First-principles data

Within RPBE//r2SCAN+rVV10, the etch step (*Si)2(*SiH)SiF + HF(g) + H2O(g) → (*Si)(*SiH)SiF2 + *SiH + H2O(g) (HF breaking the Si-Si back bond, with H2O as the proton's relay; doped with P; P in place of a subsurface Si, two bonds from the site) on (2×1)-reconstructed Si(100) surface with each dimer atom capped by a single H (cell area 1.18 nm²) (remark: not checked against measurements; a state is metallic, and so sensitive to the k-mesh; for very heavy doping, and the dopant's effect is uncertain by about 0.1 eV) is found to have an overall reaction energy (isolated reactants to isolated products) of 0.14 eV and an E(adsorbed products) − E(separated reactants) of 0.14 eV. atomic Cl adsorbed on Al-terminated θ-CuAl2(001) precovered with 6.2 C2H5 per nm² (supercell area of 1.46 nm²) was studied in rev-vdW-DF2 (remark: the surface itself rearranges; the layer has a lower arrangement that the search missed), where its Bader charge on the adsorbate (net) equals -0.87 e, its change in surface work function after adsorption equals -0.01 eV and its highest harmonic vibrational frequency of the adsorbate equals 272 cm^-1. Within DD-RSH-CAM, Ru replacing Ge in alpha-germanium(II) selenide (remark: a charge may not be stable) is found to have a classical barrier ΔEb for non-radiative hole capture in the -1 charge state of 0.25 eV. Within RPBE, ordered Cr-for-Ti substitution (1 per 8 Ti sites) in TiN (titanium(III) nitride) (space group Fm-3m) (neutral Ti7CrN8 cell of symmetry Fm-3m, in tension along [100], other stresses relaxed) (remark: not checked against measurements; earlier instabilities weren't tested; the pure host has one before its peak) is found to have an ideal tensile strength (ITS, first local maximum in true stress) of 23.5 GPa, an engineering strain corresponding to the ideal tensile strength of 17.5 % and a relative change in ideal tensile strength (ITS) compared with the undoped material of -17.0 %.